Computed values

## the gas-phase reaction Ta(NEt2)5 → Ta(NHEt)(NEt2)4 + C2H4
transition-state theory on ωB97M-V//PBE0-D3(BJ) results
remark: not checked against measurements
log10 of the high-pressure rate constant in s⁻¹ (200 °C): -19.1
log10 of the high-pressure rate constant in s⁻¹ (300 °C): -13.4
log10 of the high-pressure rate constant in s⁻¹ (400 °C): -9.5

## zinc-blende GaP [F-43m], O on P's site next to Zn on Ga's site, net spin 1 μB at charge -1 and 0 μB at charge -2
HISS + one-dimensional multiphonon theory with HSE06 coupling results
remark: one charge is never the lowest (negative U); the pair isn't bound at some charges; one vibration describes it poorly; from an extrapolated curve; other routes probably dominate; such values missed their lab check badly, and real capture can be far faster
direct multiphonon capture cross-section at 300 K (hole capture at charge -2): 2.1e-19 cm²

## dried a-SiO2 substrate with strained Si exposed at the surface and free OH at 1.4 groups/nm², reaction SiH3Cl → SiH3* + Cl*, in-plane cell area 1.45 nm²
r²SCAN+rVV10 results
remark: not checked against measurements; one patch of a glass that a learned potential made; the slab has a lower form
reaction energy (from the separated reactants to the adsorbed products): -3.02 eV

## gas-phase dissociation Hf(OiPr)3⁺ → Hf(OiPr)2⁺ + OiPr
ωB97M-V//ωB97X-D3(BJ) results
remark: not checked against measurements
dissociation energy at 0 K: 5.27 eV